| formula | symmetry | theory | mean U of the most electronegative anion's p shell by ACBN0 [eV] |
|---|---|---|---|
| CaAs2O6 | P63/mcm, hexagonal | PBEsol with ACBN0's U's | 8.0 |
| FeAl(AsO4)2 | C2 | PBEsol with ACBN0's U's | 7.7 |